Calculated properties

[r2SCAN] Cs2ReO2F4 in C2/m: nearest neighbours (Re–O) = 1.77 Å, nearest neighbours (Re–F) = 1.96 Å, nearest neighbours (Cs–F) = 3.15 Å